Computed values

Calculations on Sb at the N position in gallium mononitride (GaN) (energetically preferred configuration in each charge state) with r2SCAN (remark: not checked against measurements) yield a relaxation volume in charge state 0 of 24.5 Å³, a slope of the defect formation energy versus biaxial strain in the (001) plane (tensile positive) for charge state 0 of -450 meV/% and a dE_f/dε (uniaxial stress ∥ [100], tensile ε > 0, q = 0) of -152 meV/%. With r2SCAN, we obtain for tetragonal (P42/nmc) Hf0.5Zr0.5O2:Y with Y at a cation-site fraction of 6.25% and compensating V_O at an O-site fraction of 1.56% (εxx = εyy = 0% referred to the polar phase's (111) plane, this phase's own lowest-energy orientation, one SQS realization, Hf15Zr15Y2O63) (remark: not checked against measurements) a computed electronic band gap (counting any defect levels) of 4.73 eV.